At the LAK on r²SCAN geometries level, an O atom (bonded to 4 In; 2.49 Å from the defect) at an O vacancy holding two H (charge 0; as two H on metals; the missing O was bonded to 2 In and 1 Ga; nearest metals Ga at 1.9 Å, In at 2.3 Å, In at 2.3 Å, In at 3.5 Å and Zn at 4.0 Å) in low-density a-InGaZnO4 model with ρ = 4.75 g·cm⁻³ (remark: such values missed their lab check; a learned potential made the glass; the sign means little, as η is near 1) shows a ¹⁷O quadrupole coupling C_Q (eQV_zz/h) of -1.56 MHz.

At the r²SCAN level, an O atom (bonded to 1 Ga and 3 Zn; 2.89 Å from the defect) at interstitial H (charge -1; as a hydroxyl; nearest metals Zn at 2.4 Å, Zn at 2.6 Å, Zn at 2.6 Å, Ga at 2.7 Å and In at 2.7 Å) in amorphous phase of In-Ga-Zn-O with 1:1:4 cation stoichiometry (remark: such values missed their lab check; a learned potential made the glass; the structure isn't a minimum in HSE06; it may ionize in a larger cell; metals trap two of the electrons, and in HSE06 such forms are almost never as stable as charge +1) shows a ¹⁷O quadrupole coupling C_Q (eQV_zz/h) of 2.48 MHz and a quadrupolar asymmetry of 0.22.